PET-OMat-S (machine-learned potential) predicts that Rb2PdCl3I (Amm2) has a Hill-averaged shear modulus G_H of 5.42 GPa, a Hill-averaged Young's modulus of 13.66 GPa, a Poisson's ratio (Voigt–Reuss–Hill average) of 0.261, a polycrystalline longitudinal sound velocity of 2.262 km/s, a v_t (polycrystal) of 1.287 km/s and a Debye temperature from elastic wave velocities of 127.8 K.